{"compound": "elementary step CF3C(O)CCOH* + * → CF3C(O)CCO* + H* on Rh(100)", "method": "r2SCAN+rVV10//rev-vdW-DF2", "remark": "not checked against measurements", "ΔEr (each adsorbed species calculated separately) [eV]": 0.07}
{"compound": "gaseous Ir(hfac)(C2H4)", "system": "name: (ethylene)(hexafluoroacetylacetonato)iridium", "method": "G0W0@ωB97X-D3(BJ)//ωB97X-D3(BJ)", "remark": "not checked against measurements", "EB of occupied level 19 (numbered from the HOMO, degenerate levels grouped) [eV]": 16.9, "EB of occupied level 20 (numbered from the HOMO, degenerate levels grouped) [eV]": 17.1, "EB of occupied level 21 (numbered from the HOMO, degenerate levels grouped) [eV]": 17.8, "EB of occupied level 22 (numbered from the HOMO, degenerate levels grouped) [eV]": 18.7, "EB of occupied level 23 (numbered from the HOMO, degenerate levels grouped) [eV]": 19.0, "EB of occupied level 24 (numbered from the HOMO, degenerate levels grouped) [eV]": 19.6}
{"compound": "ZrSi2", "space_group": "Cmcm", "system": "free-standing 0.83 nm diameter [100] nanowire, 12 atoms per repeat, as Zr4Si8", "method": "PBEsol on rescaled r2SCAN geometries", "remark": "not checked against measurements; partly reconstructed from the ideal cut", "formation energy per atom relative to the parent bulk crystal at 0 K [eV atom⁻¹]": 0.991, "excess energy per unit nominal surface area at 0 K [J m⁻²]": 2.01}
{"compound": "the gas-phase protolysis Ti(OH)Br3 + H2O → Ti(OH)2Br2 + HBr", "method": "ωB97X-D3(BJ)", "ΔrS(298 K, 1 bar) [J/(mol K)]": -11.5, "ΔZPE_rxn [kJ/mol]": -7.5}
{"compound": "gaseous GeMe3(O2CH)", "system": "name: (formato)trimethylgermane", "method": "binary-encounter-Bethe (BEB) theory on G0W0 levels//ωB97X-D3(BJ)", "remark": "not checked against measurements", "total electron impact ionisation cross-section at 100 eV [Å²]": 17.5, "total electron impact ionisation cross-section at 200 eV [Å²]": 14.1, "total electron impact ionisation cross-section at 500 eV [Å²]": 8.34, "total electron impact ionisation cross-section at 1000 eV [Å²]": 5.07}
{"compound": "an O vacancy near the interface of Al2SiO5 on GaN(0001)", "system": "0.8 Å into the amorphous Al2SiO5 from interface 1, the Ga face, (0001), of GaN against Al2SiO5, at a site bonded to 2 Al + 1 Ga", "method": "HISS", "remark": "one site in one model; the same calculation in HSE06 missed its lab check", "Fermi level position above the GaN VBM where the stable charge state changes between +1 and 0 [eV]": 3.28}
{"compound": "diffusion of the pair of substitutional Ru and a vacancy on Al sites along the Σ5 (310)[001] symmetric tilt grain boundary in L12 Al3Sc", "method": "RPBE", "remark": "not checked against measurements", "defect segregation energy with respect to bulk Al3Sc (negative = bound) [eV]": -2.31}
{"compound": "SiO2 on (001)-oriented Si0.75Ge0.25 strained to match the silicon lattice", "system": "O atom (bonded to 2 Si at 1.59 to 1.70 Å with an angle of 163°; 2.4 Å from the defect's centre; 0.4 Å into the Si0.75Ge0.25 from the interface) at a Ge vacancy (charge -1; spin moment 1 μB; 2.1 Å into the Si0.75Ge0.25 from the interface) in a stack", "method": "HSE06 ΔSCF", "remark": "atoms' shifts narrowly missed their lab check; one small model of the interface; the alloy is an ordered stand-in; the mean of any spin-split line; includes this model's interface dipole", "O 1s CLS vs. mean BE inside defect-free a-SiO2 [eV]": -2.17}